1. La3PbO in Pm-3m: r²SCAN+rVV10 theoretical density 8.22 g cm⁻³, E_hull (compound itself excluded from the hull) -1 meV/atom, cohesive energy of the solid 5.37 eV atom⁻¹, electronic DOS g(EF) 0.90 per eV per atom
2. Mn7GaN2 in P4/mmm, dilute Fe solute: r2SCAN heat of solution of iron on the manganese sublattice -0.07 eV, solution energy of Fe on the Mn site at saturation -0.07 eV, ΔV per Fe-for-Mn substitution -0.7 Å^3
3. tetragonal SnZn2Hf in P4/mmm: r²SCAN+rVV10 shear modulus 64 GPa, E-modulus 160 GPa
4. CaAuSb in F-43m: r2SCAN theoretical density 7.69 g cm⁻³, E_hull (compound itself excluded from the hull) 6 meV/atom, cohesive energy of the solid 3.60 eV atom⁻¹, electronic DOS g(EF) 0.01 per eV per atom
5. trigonal CuIr2La6 in P-31m, (2-1-12) surface: PBEsol vacuum work function 2.91 eV
6. monoclinic Zn2CdMgS4 in Pc: r²SCAN+rVV10 magnetization M 0.00 Bohr magnetons per atom
7. MgAgAs-type PtLuSb: r²SCAN+rVV10 magnetization M 0.00 Bohr magnetons per atom
8. orthorhombic AgFeSe2O6 in Pna21: r²SCAN+U magnetization M 0.00 Bohr magnetons per atom